DFT results

Calculations on one impact of a neutral 25 eV Ar atom on clean Si(100)-p(2×2) asymmetric-dimer surface after addition of 13.5 Cl/nm² (incident along the normal, on a line that passes 1.76 Å from Cl 2.7 Å below the top and 1.50 Å from Si 7.7 Å below the top, slab at 0 K, at the moment of the greatest force on the projectile) with RPBE on r2SCAN geometries (remark: not checked against measurements; one trajectory, not a mean) yield a potential energy referenced to the undisturbed surface and a distant projectile of 14.23 eV.